Simulation summary

| Crystal | Symmetry | System | Method | Remark | Result |
|---|---|---|---|---|---|
| Si3Ge (P-4m2) at a substitutional Al doping level of 1.5×10²¹/cm³ (12.5% of Ge positions) | - | ordered alloy phase, periodic dopants in the neutral charge state, undoped r2SCAN lattice vectors, spin-orbit effects omitted | LAK on r²SCAN geometries | not checked against measurements | shift of the valence band edge on doping (aligned at the host's cores) 0.186 eV; spectral weight kept by the valence band edge 94 %; share of the valence band edge on Al 4.7 %; shift of the conduction band edge on doping (aligned at the host's cores) 0.131 eV; spectral weight kept by the conduction band edge 90 %; share of the conduction band edge on Al 2.2 % |
| aqueous etch step in which water breaks the Ge-O bond of GeF3-OSiH3 (cluster model for SiGe oxide) | - | 3 additional explicit water molecules, pure water, associative mechanism | LC-ωPBE-D3(BJ)/SMD//B3LYP-D4 | this method missed its lab check | Gibbs energy of the reactant complex relative to the separated reactants (25 °C) 24.8 kJ/mol; Gibbs energy of the first intermediate relative to the separated reactants (adduct, 25 °C) -32.1 kJ/mol; Gibbs energy of the second transition state relative to the separated reactants (Ge-O forms, 25 °C) -19.3 kJ/mol; Gibbs energy of the second intermediate relative to the separated reactants (adduct, 25 °C) -47.9 kJ/mol; Gibbs energy of the third transition state relative to the separated reactants (2 H transfers, 25 °C) -22.6 kJ/mol; Gibbs energy of the third intermediate relative to the separated reactants (adduct, 25 °C) -29.7 kJ/mol |
| bare RuAl(110) | - | surface Ru atom (bonded to H, 6 Al and 4 Ru; level with the adsorbate-free surface's top heavy atom; one of 2 alike) beside reacted SiH3(NMe2) (split into C2H7NSi (on Al and Ru) and 2 × H (on Ru)), coverage 1.00 per nm² | r²SCAN on r²SCAN+rVV10 geometries | other products may be lower | Bader charge of Ru (ground state) -1.67 e; Bader charge of Ru (with the core hole, counting its charge) -1.52 e |
| Ta solute atom at the [1-10]-axis Σ3 symmetric tilt CSL boundary on the (111) plane of bcc Mo | - | Mo-site substitution at the site of greatest compression, GB area per solute 0.69 nm² | DFT (r2SCAN) | this method missed its lab check | segregation energy from a substitutional site in bulk Mo (negative if bound) 0.59 eV |
| α-cristobalite SiO2(101) with 4.9 single silanols per nm² | - | reaction O-SiMe2(NMe2)* + iPrOH → O-SiMe2(OiPr)* + HNMe2 (co-reactant's ligand exchange; following O-H* + SiMe2(NMe2)2 → O-SiMe2(NMe2)* + HNMe2; the grafted Si is bonded to one O of the surface), 1.63 nm² cell | ωB97M-V//r²SCAN+rVV10 | r2SCAN+rVV10 missed its lab check on barriers; a higher saddle may lie on the way | activation barrier (from the adsorbed state) 1.37 eV; transition-state energy (relative to the separated reactants) 0.46 eV; reverse barrier (from the adsorbed products) 1.32 eV |
| stepped Si(001)-(2×1) with rebonded SB steps, H-terminated except at the reaction site | - | reaction SiH4(g) → SiH3* + H* (dissociative adsorption) at the two atoms of the upper terrace's last dimer (bare Si and bare Si), surface cell area 4.73 nm² | transition-state theory on RPBE//r²SCAN+rVV10 | r2SCAN+rVV10 missed its lab check on barriers | log10 of the rate of crossing the barrier in s⁻¹ (from the gas at 1 Torr, per free site, 400 °C) 0.0; log10 of the rate of crossing the barrier in s⁻¹ (from the gas at 1 Torr, per free site, 600 °C) 0.6; log10 of the rate of crossing the barrier in s⁻¹ (from the gas at 1 Torr, per free site, 800 °C) 1.1; log10 of the rate of crossing the barrier in s⁻¹ (from the gas at 1 Torr, per free site, 1000 °C) 1.5 |
| gas-phase reaction GaH2(tBu) → GaH3 + Me2C=CH2 | - | - | transition-state theory on r²SCAN-D4//PBE0-D3(BJ) | not checked against measurements | log10 of the high-pressure rate constant in s⁻¹ (200 °C) -1.1; log10 of the high-pressure rate constant in s⁻¹ (300 °C) 1.3; log10 of the high-pressure rate constant in s⁻¹ (400 °C) 2.9 |
| isolated neutral Mo–Cd diatomic system | - | spin-polarized (unrestricted), lowest state found | scalar-relativistic r²SCAN | - | net number of unpaired spins (1.4 Å apart) 4; net number of unpaired spins (1.5 Å apart) 4; net number of unpaired spins (1.6 Å apart) 4; net number of unpaired spins (1.8 Å apart) 6; net number of unpaired spins (2 Å apart) 6; net number of unpaired spins (2.2 Å apart) 6 |
| gaseous La(OMe) | - | name: methoxolanthanum | binary-encounter-Bethe (BEB) theory on Hartree-Fock orbitals with an ωB97M-V threshold | not checked against measurements; its ionization threshold is unsure; Hartree-Fock's electronic state may differ from DFT's | total electron-impact ionization cross section at 8 eV 3.55 Å²; total electron-impact ionization cross section at 10 eV 5.35 Å²; total electron-impact ionization cross section at 12 eV 6.53 Å²; total electron-impact ionization cross section at 15 eV 7.96 Å²; total electron-impact ionization cross section at 20 eV 9.61 Å²; total electron-impact ionization cross section at 30 eV 11.3 Å² |
| tetragonal perovskite O3PbTi | - | C_i | DFT (r2SCAN) | - | distance from the C atom to its nearest neighbour, O (charge +4) 1.28 Å; distance from the C atom to its nearest neighbour, O (charge +2) 1.30 Å; distance from the C atom to its nearest neighbour, O (charge 0) 1.27 Å; distance from the C atom to its nearest neighbour, O (charge -1) 1.34 Å; distance from the C atom to its nearest neighbour, O (charge -2) 1.40 Å |
| gas-phase dissociative ionization e⁻ + SnHEt → SnEt + H⁺ + 2 e⁻ | - | - | PBE0-D3(BJ)//ωB97X-D3(BJ) | not checked against measurements | thermochemical threshold energy at 0 K 16.15 eV |
| gaseous VO2Br | - | name: bromodioxovanadium | binary-encounter-Bethe (BEB) theory on Hartree-Fock orbitals with an ωB97M-V threshold | not checked against measurements; Hartree-Fock's electronic state may differ from DFT's | total electron-impact ionization cross section at 100 eV 8.91 Å²; total electron-impact ionization cross section at 200 eV 7.40 Å²; total electron-impact ionization cross section at 500 eV 4.54 Å²; total electron-impact ionization cross section at 1000 eV 2.81 Å² |
| reaction Ru(cymene)(tmm)(g) + 4 CH3CH(CH3)OH(g) → Ru(s) + 4 CH3C(CH3)O(g) + 7 C2H4(g) | - | cymene: p-cymene, tmm: trimethylenemethane | CCSD(T) with measured sublimation enthalpies | - | reaction enthalpy at 298 K 4.60 eV |
| CH3CH* → CH3* + CH* on Ni-terminated δ-Ni2Si(100) (b < a < c) | - | - | r²SCAN+rVV10//rev-vdW-DF2 | the same calculation in rev-vdW-DF2 missed its lab check | activation barrier from the adsorbed reactant 1.16 eV |
| gas-phase dissociation Mo(NtBu)2H⁺ → Mo(NtBu)H⁺ + NtBu | - | - | ωB97M-V//ωB97X-D3(BJ) | not checked against measurements; the double hybrid and the other functionals disagree | dissociation energy at 0 K 4.55 eV |
| B2Nb | P6/mmm, #191 | Ru_Nb | optB86b-vdW on r²SCAN geometries | not checked against measurements | solution energy (against bulk Ru and bulk Nb) 2.48 eV |
| fragmentation of an isolated MnCl(CO)3 molecule into MnCl(CO)2⁻ and CO upon electron attachment | - | - | B2GP-PLYP-D3(BJ)//ωB97X-D3(BJ) | not checked against measurements; the double hybrid and the other functionals disagree; a ground state's spin is unsure | thermochemical threshold energy at 0 K 0.25 eV |
| amorphous In-Ga-Zn oxide (In:Ga:Zn = 2:3:1) | - | O atom (bonded to 1 In and 2 Ga; 2.92 Å from the defect) at an O vacancy (charge 0; the missing O was bonded to 1 In and 2 Ga; nearest metals Ga at 1.5 Å, Ga at 1.5 Å, In at 2.3 Å, Ga at 2.7 Å and Ga at 3.5 Å) | DFT (r2SCAN) | not checked against measurements; a learned potential made the glass; with the core hole its sign may differ | initial-state O 1s binding-energy shift (relative to its element's mean in the defect-free film) -0.02 eV; initial-state O 1s binding-energy shift (relative to the same atom without the defect) -0.31 eV |
| clean (110) surface of tungsten | - | reaction WCl5 → WCl5* (between the inhibitors) at a full inhibitor layer of butanethiol (bound by BuSH → C4H9* + S* + ½ H2; 2.7 per nm²), 1.48 nm² surface unit cell | r²SCAN+rVV10 | not checked against measurements; the adsorbed precursor is ionized, so this holds only at about one per cell; the inhibitors move aside, over an unknown barrier; the top may be a constrained point on the way into the layer | activation barrier (from the adsorbed state) 0.21 eV |
| isolated neutral Na–Sb diatomic system | - | spin-polarized (unrestricted), lowest state found | scalar-relativistic r²SCAN | - | expectation value of S² (1.8 Å apart) 2.01; expectation value of S² (2 Å apart) 2.01; expectation value of S² (2.2 Å apart) 2.01; expectation value of S² (2.4 Å apart) 2.01; expectation value of S² (2.6 Å apart) 2.02 |
| clean (111) surface of copper | - | reaction C2H3O2* + H2 → AcOH + H* at a full inhibitor layer of acetic acid (bound by AcOH → C2H3O2* + ½ H2; 6.7 per nm²), A = 1.48 nm², P = 10 Pa | transition-state theory on optB88-vdW//r²SCAN+rVV10 | r2SCAN+rVV10 missed its lab check on layers' densities and losses; other bonds change too | Arrhenius activation energy of desorption of the gaseous product (250 °C) 0.64 eV; log10 of the rate constant of desorption of the gaseous product in s⁻¹ (250 °C) 11.3 |
| gaseous Fe(OH)2 | - | name: dihydroxoiron | CCSD(T)//ωB97X-D3(BJ) | not checked against measurements | vertical ionization energy 9.31 eV; adiabatic ionization energy 8.97 eV |
| Cl at the coincidence interface of Rh(111) with Ti-terminated TiN(111) | - | substituting for Rh 1.2 Å from the interface plane, one solute atom per 1.00 nm², matched at 16:13 surface cells, rotated by 13.9°, TiN strained by -0.4% and -0.4% | DFT (r2SCAN) | not checked against measurements; an idealized interface, with no sites tried inside the TiN | segregation energy from a substitutional site in bulk Rh (negative if bound) -0.76 eV |
| PTa | I4_1md, #109 | free-standing [100] nanowire (d = 1.2 nm), 24 atoms per unit cell, composition Ta12P12 | PBEsol on rescaled r²SCAN geometries | functionals differ widely on its moments; another spin state competes | largest atomic magnetic moment 0.17 μB; lowest atomic magnetic moment (negative if opposed to the largest) -0.11 μB; net sum of the atomic magnetic moments (per 24-atom cell) 0.09 μB |
| gaseous ReO2Cl | - | name: chlorodioxorhenium | ωB97X-D3(BJ) | - | zero-point energy 0.200 eV |
| bare Cu(111) vs. methylated amorphous SiO2 standing in for SiOCH, σ(Si-CH3) = 2.8 nm⁻², σ(OH) = 1.4 nm⁻² | - | initial uptake of SiH3(NSi2H6) with no inhibitor, at 10 Pa precursor | transition-state theory on rev-vdW-DF2//r²SCAN+rVV10 (no better than guessing on published processes) | this method missed its lab check on sticking probabilities; first steps on ideal surfaces, not a film's selectivity; one patch of a glass that a learned potential made; the slab may have a lower form; this approach missed its lab check on selectivity; uptake on Cu(111) may be too high | log10 of the uptake rate on Cu(111) over that on SiOCH (150 °C) 10.4; log10 of the uptake rate on Cu(111) over that on SiOCH (250 °C) 9.1; log10 of the uptake rate on Cu(111) over that on SiOCH (350 °C) 7.7 |
| h-BN | P6_3/mmc, #194 | H_i–H_i, at the measured lattice, charge +1, spin 1/2, about Cs symmetry, nucleus: B with 3 N at 1.44 to 1.45 Å, 3.03 Å from the atom with the most spin, mean of 2 alike | r²SCAN on HSE06 geometries | this charge is never the stable one; in a test radical the isotropic part was over 25% off the all-electron value | isotropic ¹¹B hyperfine coupling a -6.17 MHz; axial ¹¹B hyperfine coupling b (A∥ = a + 2b) 0.93 MHz |
| 2H-AlN | - | O_N–V_Al, charge 0, spin 1, about Cs symmetry, nucleus: Al with 4 N at 1.87 to 1.89 Å, 1.87 Å from the atom with the most spin, mean of 2 alike, the higher in isotropic coupling's size of 2 such | r²SCAN on HSE06 geometries | - | quadrupole coupling eQVzz/h of ²⁷Al 2.47 MHz; net spin on the atom (in its Voronoi cell) -0.002 electrons |
| vacancy-compensated Sr-doped Pca2₁ ZrO2, Sr on 3.12% of cation sites and vacancies on 1.56% of O sites | - | (111) thin film under 0% epitaxial strain, equal biaxial, one Zr31SrO63 SQS supercell, single-domain, Cartesian 1 along the longest lattice vector of the polar cell, 3 along +P with fluorite as the zero of polarization | r²SCAN+rVV10 | not checked against measurements | piezoelectric constant e33 -1.61 C/m²; piezoelectric constant e31 -1.49 C/m²; piezoelectric constant e32 -1.97 C/m²; piezoelectric constant e15 -0.25 C/m²; piezoelectric constant e24 0.65 C/m² |
| aqueous Si(OH)3-GeH3 + HF2⁻ reaction (Si–Ge cleavage, SiGe cluster model) | - | associative attack at 1 molar etchant, with 3 more water molecules included explicitly | ωB97M-V/SMD//B3LYP-D4 | this method missed its lab check; ωB97M-V's barriers for Ge and SiGe are far above those from measured etch rates | Gibbs energy barrier at 25 °C (largest rise from the reactants or any minimum reached first) 40.2 kJ/mol; log10 of the Eyring rate per bond in s⁻¹ (25 °C, 1 mol/L of etchant) 5.7; log10 of the second-order Eyring rate constant per bond in L mol⁻¹ s⁻¹ (25 °C, dilute limit) 5.7 |
| LiF(100) | - | ligand transfer F* + AlCl(CH3)2 → CH3* + AlFCl(CH3), which hands CH3 to a top Li atom (originally bonded to 5 F), 1.18 nm² cell | r²SCAN+rVV10 | - | C-Li distance at the transition state (a bond that the reaction forms) 2.79 Å; Al-F distance at the transition state (a bond that the reaction forms) 1.88 Å; Al-C distance at the transition state (a bond that the reaction breaks) 2.58 Å; F-Li distance at the transition state (a bond that the reaction breaks) 4.59 Å; lower bound on the transition state's imaginary frequency 183 cm-1 |
| GaN | P6_3mc, #186 | (10-10) inversion domain boundary with the IDB* structure, 3% compressive strain normal to the plane, including the work done against the constant normal stress, periodic repeat of 30 Å | DFT (r2SCAN) | not checked against measurements | computed band gap without the fault 2.417 eV |